Computed values

LDA run on GaAlNAs(11-20) surface (P3m1), 3.5 Å film (remark: doubtful: it includes the strain energy of another functional's geometry) finished: surface energy σ = 0.4 J/m2